Simulation summary

| Crystal | Space group | Case | Method | Surface energy γ [J/m²] |
|---|---|---|---|---|
| orthorhombic AgAu<sub>2</sub> intermetallic | #71 | (010)-oriented surface, thickness t = 10.2 Å | EAM (force field) | 1.03 |